Computed values

Formula; System; Functional; Result
ZrO2:Y (6.25 cat%) in the monoclinic P21/c phase with compensating V_O on 1.56% of sites; film constrained in plane to the (001) net of the polar phase, biaxially strained by +2%, own lowest-energy orientation, alloy modeled by one Zr30Y2O63 SQS; r²SCAN+rVV10; "effective coordination of Y atoms 6.8; average bond length lav of Y 2.270 angstrom; effective coordination of Zr atoms 6.6; average bond length lav of Zr 2.137 angstrom; effective coordination of O atoms 3.4; average bond length lav of O 2.145 angstrom"
polar orthorhombic (Pca21) HfO2 with Y on 6.25% of the cation sites and compensating vacancies on 1.56% of the O sites; (001) film at -1% biaxial strain, one quasi-random Hf30Y2O63 cell; r²SCAN+rVV10; "effective coordination of Y atoms 6.4; average bond length lav of Y 2.245 angstrom; effective coordination of Hf atoms 6.7; average bond length lav of Hf 2.122 angstrom; effective coordination of O atoms 3.4; average bond length lav of O 2.125 angstrom"